low quartz (silicon dioxide), Hf_Si–O_i complex, charge 0, atom: O with 1 O at 1.54 Å, 1 Si at 1.69 Å and 1 Hf at 2.14 Å, bonded to the defect's own O by r2SCAN meta-GGA -> net Bader charge on O in the ground state -0.87 e, defect-induced change in the Bader charge on oxygen 0.75 e
amorphous Ga-Zn mixed oxide with a molar Ga-to-Zn ratio of 1:5, O atom (neighbours Zn at 1.97 Å (which has 4 O), Zn at 1.98 Å (4 O), Zn at 2.02 Å (4 O), Zn at 2.05 Å (4 O); 2.67 Å from the defect) at interstitial H (charge 0; as H on metal; nearest metals Zn at 1.7 Å, Zn at 1.8 Å, Zn at 3.0 Å, Zn at 3.2 Å and Zn at 3.3 Å) by r2SCAN meta-GGA (remark: a learned potential made the glass; this form is never the stable one in HSE06) -> l = 0 component of the spin population in the atom's PAW augmentation sphere 0.002 electrons, p-orbital spin population in the atom's PAW sphere 0.070 electrons
H-precovered 4H-SiC(0001) surface with bilayer steps, bare only where the reaction needs open sites, reaction SiF4(g) → SiF3* + F* (dissociative adsorption) at two neighbouring atoms of a step's edge (bare C and bare C), 2.62 nm² surface cell by RPBE//r²SCAN+rVV10 (remark: r2SCAN+rVV10 missed its lab check on barriers; a barrierless path may exist; a spin crossing wasn't calculated) -> energy barrier measured from the adsorbed state 1.66 eV, transition state energy with respect to the isolated reactants 1.79 eV, activation energy of the reverse reaction 1.83 eV, maximum uphill energy along the reaction pathway, from any state to any later one 1.79 eV
elemental silicon-I, Ga_Si–C_i complex, total magnetic moment 1 μB for q = 0 and 0 μB for q = -1, metastable configuration at q = 0 by HISS (remark: such values missed their lab check) -> 0 K emission peak width (FWHM) for capture of a CBM electron by the 0 charge state 0.15 eV, emission linewidth at 0 K for hole capture by the -1 charge state 0.15 eV
reaction of MoCl4(g) with 3 SiH3N(CH3)2(g) to give MoSi2(s), SiCl4(g), 3 CH3NCH2(g) and 6 H2(g) by rev-vdW-DF2 (remark: this method missed its lab check, putting depositions too far uphill) -> reaction energy from total electronic energies -0.04 eV, free energy change of the reaction at 200 °C, 1 bar of each gas -3.88 eV, free energy change of the reaction at 300 °C, 1 bar of each gas -4.53 eV, free energy change of the reaction at 400 °C, 1 bar of each gas -5.20 eV
amorphous In-Zn oxide (In:Zn = 2:1), O vacancy (charge +1; the missing O was bonded to 1 In and 3 Zn; nearest metals Zn at 1.9 Å, Zn at 2.4 Å, In at 2.4 Å, Zn at 2.5 Å and In at 3.3 Å) by HSE06 on r²SCAN geometries (remark: not checked against measurements; a learned potential made the glass; this form is never the stable one in HSE06) -> standard deviation σ of the entire In, Ga and H hyperfine pattern in ESR 425.4 mT, standard deviation σ of the entire In, Ga and H hyperfine pattern in ESR after removing the nucleus with the largest contribution 8.6 mT, spin participation ratio (as a fraction of a cell of about 170 atoms) 0.032
CH3NH2 adsorbed on Co(0001) by optB88-vdW//rev-vdW-DF2 (remark: the same calculation in rev-vdW-DF2 missed its lab check on binding energies) -> free energy of adsorption with harmonic vibrational contributions at 200 °C and 10 Pa 0.16 eV, free energy of adsorption with harmonic vibrational contributions at 300 °C and 10 Pa 0.40 eV, free energy of adsorption with harmonic vibrational contributions at 400 °C and 10 Pa 0.65 eV
reaction Ru(C2H5)Cp(CO)2* → Ru(cyclo[CCHCHCHCH])(C2H5)(CO)2* + H* on Ru(0001) precovered with 1.9 (Cp) per nm², surface cell area 1.59 nm² by rev-vdW-DF2 (remark: this method missed its lab check on clean surfaces' barriers) -> forward activation barrier from the adsorbed reactant 0.23 eV, energy of the activated complex relative to the reactant in the gas phase -2.57 eV, difference in gas-referenced transition-state energy between the covered and clean surfaces (covered − clean) 0.05 eV
TiSi2 (titanium disilicide) [Fddd, no. 70], Ga substituting for Ti at the (001) stacking fault, shift vector 1/4[110], axes chosen so that b is shortest, a intermediate and c longest by r2SCAN meta-GGA -> Bader charge of Ga at the site nearest the fault plane 0.27 e, nearest-neighbour distance of Ga at the site closest to the fault plane 2.646 angstrom, net atomic charge of Ga from Bader analysis, far from the fault 0.30 e, shortest bond length of Ga in the bulk-like region away from the fault 2.624 angstrom, ΔV_rel at a site remote from the fault plane 3.2 Å³
amorphous Si3N4 with 4.3 NH2 and 4.3 NH per nm², Mo(CO)6 adsorbed on a full inhibitor layer of hexafluoroacetylacetone (enol) (bound by Hhfac + NH2* → C5HO2F6* + NH3; 1.7 per nm²), less one molecule per cell,, 1.16 nm² cell, gas at 10 Pa by transition-state theory on r²SCAN+rVV10 (remark: not checked against measurements; one patch of a glass that a learned potential made; the slab has a lower form; with estimated vibrations) -> common logarithm of the fraction of sites occupied by the intact molecule at equilibrium at 250 °C, disregarding reactions -6.4
amorphous Ga-Zn mixed oxide with a molar Ga-to-Zn ratio of 5:1, O atom (neighbours Ga at 1.84 Å (which has 4 O), Ga at 1.91 Å (3 O), Ga at 1.96 Å (5 O); 3.35 Å from the defect) at an O vacancy holding one H (charge -1; as H on metal; the missing O was bonded to 3 Ga; nearest metals Ga at 1.6 Å, Ga at 1.8 Å, Ga at 2.1 Å, Ga at 3.4 Å and Ga at 3.4 Å) by r²SCAN ΔSCF (remark: not checked against measurements; a learned potential made the glass; metals trap two of the electrons, and in HSE06 such forms are almost never as stable as charge +1; without the cell's charged background, about 0.2 eV higher per unit of positive charge) -> O 1s core-level binding energy shift relative to the O average in the defect-free film -0.23 eV
Pd2Si (dipalladium silicide) [P-62m, no. 189], freestanding 0.32-nm-thick (11-20)-oriented thin film, 5 atomic layers thick, different top and bottom surfaces, top Pd-terminated and truncated 0.44 Å above the next Pd layer down, conduction along [1-100] at 300 K by RPBE on rescaled r²SCAN geometries (remark: not checked against measurements) -> width-normalized ballistic conductance 1.87 G₀/nm, area-normalized ballistic conductance 0.443 ×10¹⁵ S/m², Sharvin conductance per unit area relative to the bulk value 1.25, relative conductivity σ/σ_bulk (constant-τ approximation, same τ for both) 0.710
diamond-cubic germanium, In_Ge, charge state -1, free-carrier scattering neglected by PBEsol (partly with r²SCAN force constants) + T-matrix and Boltzmann transport (remark: the same calculation in r2SCAN missed its lab check on dopants that give free carriers; the host's gap nearly or wholly closes in this functional) -> lattice thermal conductivity (LTC) with 1 × 10^17 defects/cm^3 at T = 300 K 49.9 W m-1 K-1, phonon thermal conductivity at 300 K and a defect density of 1 × 10¹⁸ cm⁻³ 49.5 W m-1 K-1, phononic thermal conductivity at 300 K with 1 × 10¹⁹ defects per cubic centimetre 46.7 W m-1 K-1, phononic thermal conductivity at 300 K with 1 × 10²⁰ defects per cubic centimeter 36.6 W m-1 K-1, lattice thermal conductivity κ_L (300 K, 1e21 defects/cm³) 20.8 W m-1 K-1
the gas-phase dissociation IrCp(C2Me2)(CO) → IrCp(C2Me2) + CO, C2Me2: 2-butyne by ωB97M-V//ωB97X-D3(BJ) (remark: not checked against measurements) -> bond cleavage energy at 0 K 0.99 eV
O vacancy in the vicinity of the a-SiO2/a-Al2O3 interface, d = 4.4 Å from interface 1 into a-Al2O3, local coordination 3 × Al by HSE06 hybrid DFT (remark: one site in one model; not converged with the cell's size; a lower structure may be missing; this method missed its lab check) -> +2/0 CTL referenced to the VBM of amorphous Al2O3 3.59 eV, E_CBM(a-Al2O3) − ε(+2/0) 1.85 eV, +2/0 CTL referenced to the VBM of amorphous SiO2 4.10 eV, E_CBM(a-SiO2) − ε(+2/0) 3.37 eV
the Σ3 (112)[1-10] symmetric tilt grain boundary in fluorite CoSi2 by PBEsol + Landauer transport (remark: the same calculation in r2SCAN missed its lab check on pure metals' clean boundaries) -> specific resistance 1.63 fΩ m², average electron reflection coefficient 57.0 %, ballistic Landauer conductance per unit area 0.3506 ×10¹⁵ S/m²